Simulation summary

initially bare α-Al2O3(1-102), after replacing 0.8 O per nm² by S, reaction O(surface) + H2S(g) → S(surface) + H2O(g), 1.22 nm² cell
functional: rev-vdW-DF2//r2SCAN+rVV10
remark: not checked against measurements
coverage-averaged reaction energy, 0 → this coverage: 0.61 eV

initially bare monoclinic WO3(001), after replacing 0.9 O per nm² by 2 Cl each, reaction O(surface) + 2 HCl(g) → 2 Cl(surface) + H2O(g), 1.08 nm² cell
functional: rev-vdW-DF2//r2SCAN+rVV10
remark: not checked against measurements
coverage-averaged reaction energy, 0 → this coverage: -0.28 eV